Simulation summary

DFT-r2SCAN predicts that the carbon-nitrogen pair (C_{O}–N_{O}) in baddeleyite (O2Zr) (charge +3, on the O site with 3 Zr at 2.05 to 2.16 Å, atom: Zr with 5 O at 2.02 to 2.12 Å, 1 N at 2.37 Å and 1 C at 2.49 Å, 2.4 Å from the defect) has a QTAIM atomic charge of Zr in the ground state of 2.58 e and a change in Zr Bader charge relative to the perfect crystal of -0.08 e.